DFT-r2SCAN predicts that tetragonal Cu2AuGa (P4/mmm, no. 123) has a formation energy of -0.09 eV atom⁻¹.
DFT-r2SCAN predicts that rhombohedral MgTi3Co4 (R-3m, no. 166) has a V/N of 13.2 Å3/atom.
r2SCAN+rVV10 predicts that tetragonal Cu2MoSe4 (I-42m, no. 121) has an electron effective mass in the ab plane of 1.2 m0 and a m_e* along c of 4.4 m0.
DFT-r2SCAN gives CaCu2V2O8 (P21/c) a hull distance of 17 meV/atom, a cohesive energy per atom of 5.40 eV atom⁻¹ and a density ρ of 3.91 g/cc.